MgTiNiRh (space group F-43m, cubic) / r²SCAN (remark: metallic, and in good metals electrons carry most of the heat) / speed of longitudinal sound waves 5.20 km s⁻¹ / shear-wave speed cs 1.92 km s⁻¹ / mean acoustic wave velocity 2.18 km s⁻¹ / θD 269 K / minimum lattice contribution to the thermal conductivity 0.87 W m-1 K-1